| formula | system | method | result |
|---|---|---|---|
| gaseous [(InCl3)2]⁻ | doublet, anion of: indium trichloride dimer | ωB97X-D3(BJ) | In-In distance 3.820 Å; shortest In-Cl distance 2.331 Å |
| gaseous [(InF3)2]⁺ | doublet, rearranged, cation of: indium trifluoride dimer | ωB97X-D3(BJ) | In-In distance 2.927 Å; shortest In-F distance 1.873 Å |